First-principles data

Within rev-vdW-DF2, the band of the O-H stretch of hydrogen-bonded OH bonded to Si (one mode per cell) at the reacting site after the step Hf-O-H* + ZrCl4 → Hf-O-ZrCl3* + HCl (earlier: HfCl4 binds at O-H and loses Cl as HCl, then H2O replaces the grafted group's Cl with OH, releasing HCl (three times)) on α-cristobalite SiO<sub>2</sub>(101) surface with 4.9 single silanol groups per nm² (A<sub>cell</sub> = 1.6 nm²) (remark: not checked against measurements; the product may have lower forms) is found to have an infrared intensity I<sub>⊥</sub> (per cell, field perpendicular to the surface plane) of 140 km/mol.